Computed values

compound; symmetry; system; theory; calculated direct band gap [eV]; experiment
In2Ga3Sb5; I-4m2; (100) surface, 6.7 Å film; r²SCAN; 0.337; bulk Ga0.6In0.4Sb (alloy, F-43m): band gap 0.4 eV (polycrystal, 300 K, electrical and optical)
ilmenite-type ZnGeO3; R-3; (10-11) surface, 8.2 Å film; HSEsol; 3.528; -
TaCsSBr₄ (100); C2; 16.9 Å thin film; HSE; 3.178; -
K₅RbP₂ (11-20); P3m1; 14.1 Å thin film; HSE; 0.396; -